DFT results

With r2SCAN+rVV10, we obtain for B$_{4}$P$_{4}$H$_{16}$F$_{4}$ (P2$_{1}$/m) a bulk modulus B$_{0}$ of 11 GPa.